First-principles data

| crystal | case | functional | remark | lowest principal value of the saddle's elastic dipole less the ground state's orientation average (positive if it expands the crystal) [eV] | middle principal value of the saddle's elastic dipole less the ground state's orientation average (positive if it expands the crystal) [eV] | highest principal value of the saddle's elastic dipole less the ground state's orientation average (positive if it expands the crystal) [eV] |
|---|---|---|---|---|---|---|
| cubic boron arsenide | migration of the Pd interstitial, path: the lowest for long-range travel, charge 0 | r2SCAN | not checked against measurements | -3.4 | -0.9 | 1.6 |